Calculated properties

Crystal, Space group, System, Method, Remark, Relative total energy (P4/mmm phase taken as zero) [meV atom⁻¹]
CuIn, P4/mmm, optimized from a Cmmm geometry, PBE+D3(BJ), doubtful: it includes the strain energy of another functional's geometry, -0.61